Calculated properties

With GGA-PBEsol, we obtain for Ti3SiO8 [P2/m] (-3.6% biaxial strain in the (001) plane, other dimensions held) a mean distance to the nearest neighbour of 1.833 Å, a shortest distance from Ti to its first shell of neighbours of 1.872 Å and a longest distance from Ti to its first shell of neighbours of 1.958 Å. Calculations on NbTaLi2O6 [No. 146] (+3% shear strain between [1-100] and [11-20]) with GGA-PBEsol yield a mean distance to the nearest neighbour of 1.925 Å, a shortest distance from O to its first shell of neighbours of 1.886 Å and a longest distance from O to its first shell of neighbours of 2.309 Å.